alpha-quartz GeO2 (P3121), vacancy of Ge, charge -3, spin 1/2, about C1 symmetry, nucleus: Ge with 4 O at 1.73 to 1.74 Å, 4.46 Å from the atom with the most spin; HSE06 (remark: this charge is never the stable one; the isotropic part lacks core polarization); isotropic component of the germanium-73 hyperfine tensor 0.84 MHz; ⁷³Ge axial hyperfine parameter b (defined by A∥ = a + 2b) 0.04 MHz
zincblende SiGe, point defect V_Si, an ordered alloy, charge +1, spin 1/2, about C3v symmetry, nucleus: Ge with 3 Si at 2.41 Å, with the most spin; DD-PBE0 on HSE06 geometries (remark: sensitive to the k-mesh; rough, as it's sensitive to the k-mesh; the isotropic part lacks core polarization); isotropic component of the germanium-73 hyperfine tensor -161 MHz; ⁷³Ge axial hyperfine parameter b (defined by A∥ = a + 2b) -17.0 MHz
hafnon (hafnium silicate), point defect Ge_Hf, charge -1, spin 1/2, about C2v symmetry, nucleus: Ge with 6 O at 2.07 to 2.20 Å, part of the defect and with the most spin; r2SCAN on HSE06 geometries (remark: this charge is never the stable one; the isotropic part lacks core polarization); isotropic component of the germanium-73 hyperfine tensor -1580 MHz; ⁷³Ge axial hyperfine parameter b (defined by A∥ = a + 2b) -4.09 MHz
alpha-alumina, Ge_Al-V_Al complex, charge +1, spin 3/2, about C3 symmetry, nucleus: Ge with 6 O at 1.86 to 1.94 Å, part of the defect, 3.82 Å from the atom with the most spin; HSE06 (remark: a state with opposed spins is lower; the ground state is unsure; the isotropic part lacks core polarization); isotropic component of the germanium-73 hyperfine tensor 0.34 MHz; ⁷³Ge axial hyperfine parameter b (defined by A∥ = a + 2b) -0.03 MHz
α-quartz silica, Ge_Si-Ge_Si complex, charge -1, spin 1/2, about C1 symmetry, nucleus: Ge with 4 O at 1.79 to 1.92 Å, part of the defect and with the most spin; HSE06 (remark: this charge is never the stable one; the isotropic part lacks core polarization); isotropic component of the germanium-73 hyperfine tensor -626 MHz; ⁷³Ge axial hyperfine parameter b (defined by A∥ = a + 2b) -11.7 MHz
diamond-cubic Ge (Fd-3m), vacancy of Ge, at the measured lattice, charge -1, spin 1/2, about Cs symmetry, nucleus: Ge with 4 Ge at 2.45 to 2.47 Å, 4.2 Å from the atom with the most spin, mean of 2 alike; DD-PBE0 on HSE06 geometries (remark: probably depends on the cell's size; sensitive to the k-mesh; rough, as it's sensitive to the k-mesh; the isotropic part lacks core polarization); isotropic component of the germanium-73 hyperfine tensor -5.79 MHz; ⁷³Ge axial hyperfine parameter b (defined by A∥ = a + 2b) -2.08 MHz
Si (silicon), Ge_Si-Si_i complex, charge -1, spin 1/2, about Cs symmetry, nucleus: Ge with 4 Si at 2.34 to 2.53 Å, part of the defect and with the most spin; HSE06 (remark: probably depends on the cell's size; sensitive to the k-mesh; the isotropic part lacks core polarization); isotropic component of the germanium-73 hyperfine tensor 0.46 MHz; ⁷³Ge axial hyperfine parameter b (defined by A∥ = a + 2b) -7.25 MHz
HfZrO4 (HZO) (#7), point defect Ge_Hf, polar orthorhombic phase, Hf and Zr in alternate (001) planes, charge +1, spin 1/2, about C1 symmetry, nucleus: Ge with 6 O at 1.89 to 1.98 Å, part of the defect, 1.89 Å from the atom with the most spin; r2SCAN on HSE06 geometries (remark: the isotropic part lacks core polarization); isotropic component of the germanium-73 hyperfine tensor 14.1 MHz; ⁷³Ge axial hyperfine parameter b (defined by A∥ = a + 2b) 0.36 MHz
β-silicon nitride (#176), Ge_Si-H_i complex, charge 0, spin 1/2, about Cs symmetry, nucleus: Ge with 3 N at 1.85 to 1.88 Å, part of the defect and with the most spin; r2SCAN on HSE06 geometries (remark: this charge is never the stable one; the isotropic part lacks core polarization); isotropic component of the germanium-73 hyperfine tensor -542 MHz; ⁷³Ge axial hyperfine parameter b (defined by A∥ = a + 2b) -20.8 MHz